DFT results

| crystal | system | theory | remark | (+1/0) charge transition level above the VBM of monolayer WSe$_{2}$ [eV] |
|---|---|---|---|---|
| Se vacancy with added N near the interface of amorphous HfO2 on monolayer WSe2 | 1L-WSe$_{2}$ side of interface 1, defect-interface separation 1.6 Å | HISS | one site in one model; one charge is only metastable; the same calculation in HSE06 missed its lab check | -0.23 |